Calculated properties

According to DFT-PBEsol, RbInO2 (R3m) has a static relative permittivity of 11.
According to DFT-PBEsol, Na2Se4TaTl (I-42m, tetragonal) has a Θ_D (elastic) of 111.1 K.
According to AM05, B7N6Sb (R3m, rhombohedral) has an electronic density of states near the Fermi level (within about 0.4 eV) of 0.062 states/eV per atom.
At the DFT-PBEsol level, YCoZnAl2 (I4mm) (remark: without LO-TO splitting) shows an ω_max(Γ) of 346 cm^-1.
At the DFT-PBEsol level, BrCl2K3 (P-3m1, trigonal) (remark: without LO-TO splitting) shows an ω_max(Γ) of 178 cm^-1.
According to optB88-vdW, AgBaGaZn2 (Imm2, orthorhombic) has an electronic density of states near the Fermi level (within about 0.2 eV) of 0.510 states/eV per atom.
According to r²SCAN+rVV10, VTiMo2Te8 (Pmm2) has an average volume per atom of 26 A^3/atom.
According to MACE-MPA-0 (machine-learned potential), AlBa4Ga4Si3 (I-42m, tetragonal) has a bulk modulus B_0 of 35 GPa.